Calculated properties

Ir₂AgZn₉ (P4/mmm)
functional: r²SCAN
nearest neighbours (Ir–Zn): 2.65 Å
nearest neighbours (Zn–Zn): 2.65 Å
nearest neighbours (Ag–Zn): 2.71 Å

Ba₂Ag₃Al₅ (Ibam)
functional: r²SCAN
nearest neighbours (Ag–Al): 2.68 Å
nearest neighbours (Al–Al): 2.71 Å
nearest neighbours (Ba–Ag): 3.45 Å

AcCH (C2/m)
functional: r²SCAN
nearest neighbours (C–C): 1.30 Å
nearest neighbours (Ac–H): 2.55 Å

La₂Co₂SiC (Immm)
functional: r²SCAN
nearest neighbours (Co–C): 1.77 Å
nearest neighbours (Co–Si): 2.35 Å
nearest neighbours (La–C): 2.66 Å

Y₃Ru₂Si₃ (Cmcm)
functional: r²SCAN
nearest neighbours (Ru–Si): 2.38 Å
nearest neighbours (Y–Si): 2.89 Å

K2Sb(SO4)F3 (P212121)
functional: r²SCAN
nearest neighbours (S–O): 1.46 Å
nearest neighbours (Sb–F): 1.96 Å
nearest neighbours (K–O): 2.66 Å
nearest neighbours (K–F): 2.67 Å

Na₇O₂(PO₄) (Ibam)
functional: r²SCAN
nearest neighbours (P–O): 1.55 Å
nearest neighbours (Na–O): 2.23 Å

Ca₄PdIn (C2/c)
functional: r²SCAN
nearest neighbours (Ca–Pd): 2.99 Å
nearest neighbours (Ca–In): 3.30 Å